DFT results

[the RPA on a reaction (on r2SCAN's orbitals)] CaMgSi (space group Pnma): energy to give off solid Mg by the RPA = 0.40 eV per Mg atom